* Al₇Cd₃B₁₂ (space group #187): DFT-r2SCAN elastic shear modulus 62 GPa, Young's modulus 157 GPa
* AuPt₅Ti₅LuGe₆ (space group #160): DFT-r2SCAN highest magnetic moment on any atom 0.83 μ_B, volume magnetization μ0M 0.00 T, abs(P(EF)) 0.00 %, energy of the lowest non-ferromagnetic order relative to the ferromagnetic state -20 meV per magnetic atom
* CsTiO(OH)3 (space group R-3m): HSEsol net magnetization 0.00 μB per atom
* CoMn4N4 (space group I4/m): DFT-r2SCAN highest magnetic moment on any atom 3.19 μ_B, volume magnetization μ0M 0.00 T, abs(P(EF)) 0.00 %, energy of the lowest non-ferromagnetic order relative to the ferromagnetic state -154.6 meV per magnetic atom
* Ga₂CdSe₄ (space group #20): r2SCAN+rVV10 net magnetization 0.00 μB per atom
* (112̄0) AlNiHf surface (space group #189), no spin: DFT-r2SCAN surface energy per unit area 2.23 J m⁻²
* Tl₂Zr₃B₄ (space group #164): r2SCAN+rVV10 formation enthalpy -0.69 eV per atom
* Pt₈PTe₇ (space group #160): DFT-r2SCAN elastic shear modulus 21 GPa, Young's modulus 55 GPa
* Cu₂IrLa₄Si₃HCl (space group #156): DFT-r2SCAN elastic shear modulus 37 GPa, Young's modulus 95 GPa
* V₆Sn₅O₂₄ (space group #1): DFT-r2SCAN V/N 16.5 Å³/atom
* Mg₄Ca₉Sb₉ (space group #55): DFT-r2SCAN mass per unit volume 3.94 g/cm3, energy relative to competing phases 21 meV/atom, atomization energy per atom 3.26 eV per atom, density of states at the Fermi level 0.25 per eV per atom
* MgZnSnGeN4 (space group Pc), (210) surface: DFT-r2SCAN (remark: may be polar) surface energy per unit area 1.78 J m⁻²
* (110) Au₂ReTa₂ surface (space group #139): r2SCAN+rVV10 surface energy per unit area 2.15 J m⁻²
* ThNF (space group #166): r2SCAN+rVV10 formation enthalpy -3.15 eV per atom
* La₁₇CmO₂₄Cl₆ (space group #10): DFT-r2SCAN theoretical band gap 2.03 eV
* HfTa2Co2CuInSn2 (space group P3m1), (11-20) surface, no spin: DFT-r2SCAN work function 4.38 eV